Relaxed structures from a DFT study of the reaction GaCl3(g) → GaCl2* + Cl* (dissociative adsorption; GaCl2 goes to the In adatom and Cl to the N rest atom) at an adatom and the nearest rest atom (bare In and bare N) on clean InN(000-1)-2×2 with In adatoms

They can include metastable forms and reference structures, such as a clean host or a free molecule. Learned potentials proposed many of the starting structures, and made any amorphous part.

A slab (Cl3GaH18In51N51), relaxed in r2SCAN+rVV10 with the first 45 atoms held:
124
Lattice="12.2549 0 0 -6.1275 10.6131 0 0 0 30" pbc="T T F"
H 3.659 0.852 6
H 9.687 2.743 6
H -1.092 3.481 6
H -2.468 4.389 6
H 3.56 6.281 6
H 5.036 7.019 6
H 3.659 7.927 6
H -2.567 9.818 6
H -1.092 10.556 6
N 4.085 0 6.337
N -2.042 3.538 6.337
N 4.085 7.075 6.337
H 10.213 0 6.707
H 1.021 1.769 6.707
H 7.149 1.769 6.707
H 4.085 3.538 6.707
H 1.021 5.307 6.707
H 7.149 5.307 6.707
H -2.043 7.075 6.707
H -5.106 8.844 6.707
H 1.021 8.844 6.707
In 4.085 0 8.457
In 10.213 0 8.457
In 1.021 1.769 8.457
In 7.149 1.769 8.457
In -2.042 3.538 8.457
In 4.085 3.538 8.457
In 1.021 5.307 8.457
In 7.149 5.307 8.457
In -2.043 7.075 8.457
In 4.085 7.075 8.457
In -5.106 8.844 8.457
In 1.021 8.844 8.457
N 2.042 0 9.145
N 8.17 0 9.145
N -1.021 1.769 9.145
N 5.106 1.769 9.145
N 2.042 3.538 9.145
N 8.17 3.538 9.145
N -1.021 5.307 9.145
N 5.106 5.307 9.145
N -4.085 7.075 9.145
N 2.042 7.075 9.145
N -1.021 8.844 9.145
N 5.106 8.844 9.145
In 8.173 0.006 11.301
In 5.104 1.765 11.293
In 11.209 1.771 11.304
In 8.177 3.529 11.316
In 2.053 3.556 11.291
In -1.024 5.302 11.293
In 5.095 5.309 11.316
In -4.081 7.081 11.301
In 2.05 7.067 11.316
In -1.032 8.846 11.316
In 5.104 8.84 11.293
In -4.07 10.593 11.304
N 1.02 1.766 11.902
N 4.091 0.013 12.035
N 7.133 1.769 12.017
N -2.034 3.549 12.035
N 4.092 3.523 12.026
N 1.005 5.305 12.026
N 7.147 5.304 11.958
N -2.034 7.062 12.017
N 4.092 7.088 12.027
N 1.02 8.842 11.958
N 7.133 8.846 12.026
N 4.094 10.6 12.025
In 1.021 1.768 14.016
In 7.148 5.306 14.103
In 1.021 8.844 14.103
In 4.121 0.04 14.199
In 7.114 1.768 14.185
In 4.121 3.496 14.191
In -2.026 3.589 14.199
In 0.968 5.317 14.191
In -2.026 7.045 14.185
In 4.102 7.105 14.194
In 7.095 8.833 14.19
In 4.102 10.561 14.191
N 2.025 0.027 14.76
N 8.171 0 14.78
N -0.989 1.767 14.76
N 2.026 3.509 14.758
N 8.17 3.536 14.782
N 5.105 5.304 14.782
N -4.086 7.076 14.78
N 2.041 7.073 14.782
N -1.023 8.843 14.782
N 5.117 1.769 15.107
N -1.027 5.316 15.107
N 5.101 8.835 15.107
In 2.012 0.049 16.861
In -0.964 1.767 16.861
In 2.013 3.487 16.859
In 8.121 3.638 16.93
In 5.217 5.294 16.931
In 8.105 6.983 16.929
In 1.977 7.166 16.93
In -0.91 8.852 16.93
In 1.995 10.511 16.929
In 5.129 1.767 17.41
In -1.034 5.326 17.41
In 5.094 8.822 17.41
N 10.159 0.13 17.75
N 10.159 3.405 17.749
N 3.997 3.648 17.75
N 1.161 5.285 17.75
N 7.149 5.307 17.678
N 1.021 8.844 17.678
N -4.966 8.863 17.75
N -2.13 10.5 17.748
N 1.021 1.769 17.775
N 7.346 1.767 17.821
N 3.985 6.903 17.82
N -2.142 7.246 17.821
In 9.271 1.768 18.961
In 3.022 5.235 18.961
In -3.105 8.914 18.961
Ga 1.021 1.77 19.626
Cl 2.016 0.047 20.758
Cl -0.967 1.769 20.759
Cl 2.015 3.491 20.76
